HSEsol gives the (100) surface of Cs2UO4 (space group I4/mmm) (4.4 Å film) an EA of 0.82 eV.
HISS gives the (11-20) surface of CuO2Br (space group R-3m) (6.3 Å film) (remark: doubtful) an EA of 6.15 eV.